Simulation summary

formula	space group	case	method	remark	result
amorphous Ga-Zn oxide (Ga:Zn = 5:1)	-	Ga atom (bonded to 5 O; 3.46 Å from the defect) at an O vacancy holding one H (charge -1; as H on metal; the missing O was bonded to 3 Ga; nearest metals Ga at 1.8 Å, Ga at 1.8 Å, Ga at 2.5 Å, Ga at 3.4 Å and Ga at 3.7 Å)	DFT (r2SCAN)	not checked against measurements; a learned potential made the glass; metals trap two of the electrons; without the cell's charged background, about 0.2 eV higher per unit of positive charge; with the core hole its sign may differ	initial-state Ga 1s binding-energy shift (relative to its element's mean in the defect-free film) -0.24 eV; initial-state Ga 1s binding-energy shift (relative to the same atom without the defect) 0.08 eV
clean Si(111)-2×2 with adatoms	-	band of the symmetric Ge-H stretch of GeH3 bonded to Si (2 modes per cell) at the reacting site after the step Ge2H6(g) → GeH3* + GeH3* (at an adatom and the nearest rest atom (bare Si and bare Si)), 1.5 nm² cell	DFT-PBEsol	not checked against measurements; the product may have lower forms	infrared intensity (per cell, field normal to the surface) 71 km/mol
MoO2F2(a) → MoOF2(a) + O(a) on the Mo(110) surface with a preadsorbed zinc density of 14.3 atoms/nm²	-	supercell area of 1.12 nm²	harmonic transition-state theory on r²SCAN+rVV10//rev-vdW-DF2	the same calculation in rev-vdW-DF2 missed its lab check on clean surfaces' barriers; the barrier may be too high, as the path starts above the reactants' lowest state; may be too fast, as any rise to the separated fragments isn't counted	log10 of the forward rate constant in s⁻¹ (200 °C) -4.6; log10 of the forward rate constant in s⁻¹ (300 °C) -1.5; log10 of the forward rate constant in s⁻¹ (400 °C) 0.7; log10 of the reaction probability per collision from the gas (300 °C) -4.5
InP (indium phosphide)	No. 216	substitutional Sn on the In site at the P-core 90° Shockley partial, Burgers vector 1/6⟨112⟩, line along ⟨110⟩, glide plane (111), core structure: glide set, with the double-period reconstruction, one defect per 16.7 Å of line	DFT (r2SCAN)	-	distance from Sn to its nearest atom (in the bulk, charge +1) 2.54 Å; Löwdin charge of Sn (in the bulk, charge +1) 0.59 e
amorphous In-Zn mixed oxide with a molar In-to-Zn ratio of 5:1	-	In atom (neighbours O at 2.01, 2.03, 2.24 and 2.43 Å; nearest metal In at 2.99 Å; 3.12 Å from the defect) with the most spin in its sphere at an O vacancy holding one H (charge 0; as H on metal; the missing O was bonded to 3 In; nearest metals In at 2.1 Å, In at 2.1 Å, In at 2.2 Å, In at 3.1 Å and Zn at 3.5 Å)	HSE06 on r²SCAN geometries	a learned potential made the glass; the structure isn't a minimum in HSE06; it may ionize in a larger cell; this form is never the stable one in HSE06	net s spin on the atom (in its PAW sphere) 0.106 electrons; net p spin on the atom (in its PAW sphere) 0.084 electrons; net d spin on the atom (in its PAW sphere) 0.006 electrons
hydroxylated monoclinic HfO2(-111), with 2.3 terminal OH and 2.3 bridging OH per nm²	-	band of the bend of OH bonded to two Hf (the 2nd highest in wavenumber of 4 such; one mode per cell) at the reacting site after the step O-H* + Si(nPr)Cl3 → O-Si(nPr)Cl2* + HCl, 1.3 nm² cell	r²SCAN+rVV10	such values missed their lab check in r2SCAN+rVV10; the product may have lower forms	harmonic wavenumber 994 cm-1; harmonic wavenumber with D in place of H 723 cm-1
zincblende silicon carbide	-	Ag substituting for Si (Ag_Si), 3C polytype, charge -2, spin 1/2, about C3v symmetry, nucleus: C with 3 Si at 1.83 to 1.84 Å and 1 Ag at 2.16 Å, with the most spin	hybrid DFT (HSE06)	-	isotropic ¹³C hyperfine coupling a 51.5 MHz; axial ¹³C hyperfine coupling b (A∥ = a + 2b) 39.2 MHz; net spin on the atom (in its Voronoi cell) 0.411 electrons; net s spin on the atom (in its PAW sphere) 0.015 electrons; net p spin on the atom (in its PAW sphere) 0.221 electrons
CH2(ads) → CH(ads) + H(ads) on the Ir(100) surface	-	-	harmonic transition-state theory on optB88-vdW//rev-vdW-DF2	the same calculation in rev-vdW-DF2 missed its lab check on barriers	log10 of the forward rate constant in s⁻¹ (200 °C) 10.4; log10 of the forward rate constant in s⁻¹ (300 °C) 10.9; log10 of the forward rate constant in s⁻¹ (400 °C) 11.3; log10 of the backward rate constant in s⁻¹ (300 °C, per site at unit coverages) 3.9
quartz (silica)	No. 154	complex formed by Ga substituting for Si and interstitial Cu (Ga_Si–Cu_i), charge +1, spin 1/2, about C1 symmetry, nucleus: Cu with 4 O at 1.85 to 2.37 Å, part of the defect and with the most spin	DD-PBE0 on HSE06 geometries	-	net spin on the atom (in its Voronoi cell) 0.841 electrons
HCOOH* → HCOO* + H* on Ru(0001) with 1.9 chd per nm²	-	1.59 nm² cell, chd: 1,3-cyclohexadiene	r²SCAN+rVV10//rev-vdW-DF2	the same calculation in rev-vdW-DF2 missed its lab check on clean surfaces' barriers	activation barrier from the adsorbed reactant 0.10 eV; reverse activation barrier from the separately adsorbed products 1.63 eV
wurtzite ZnO(0001) with a bridging hydroxyl coverage of 5.6 OH/nm²	-	reaction O-H* + Sn(iPr)(NMe2)3 → O-Sn(iPr)(NMe2)2* + HNMe2 (first ligand exchange), 1.08 nm² supercell	HSE06-D3(BJ)//r²SCAN+rVV10	r2SCAN+rVV10 missed its lab check on barriers; the path ends above the lowest product, and the step's own rise may be far lower; the polar slab has an unscreened field	overall barrier (largest rise from any state to a later one, desorption included) 0.60 eV
CH3O(ads) → HCHO(ads) + H(ads) on the Rh(100) surface	-	-	rev-vdW-DF2	this method missed its lab check	activation barrier from the adsorbed reactant 0.51 eV